{"formula": "Ba2CuO3", "sg": "#71", "xc": "r2SCAN", "mean Bader basin volume (Ba) [Å³]": 23.5, "mean Bader basin volume (Cu) [Å³]": 12.8, "mean Bader basin volume (O) [Å³]": 14.1}
{"formula": "As4SeSn5", "sg": "#12", "xc": "r2SCAN", "states at Fermi level with spin-orbit coupling [per eV per atom]": 0.44}
{"formula": "InPdPt2", "sg": "#123", "xc": "r2SCAN", "electrons per atom (filled shells, In 5p)": 2.0, "band centre from the Fermi level (filled shells, In 5p) [eV]": -4.32}
{"formula": "Fe2IrTi", "sg": "#123", "xc": "r2SCAN", "electrons per atom (filled shells, Ti 3d)": 2.9, "band centre from the Fermi level (filled shells, Ti 3d) [eV]": -2.76, "electrons per atom (filled shells, Fe 3d)": 6.7, "band centre from the Fermi level (filled shells, Fe 3d) [eV]": -2.81, "electrons per atom (filled shells, Ir 5d)": 8.1, "band centre from the Fermi level (filled shells, Ir 5d) [eV]": -3.52}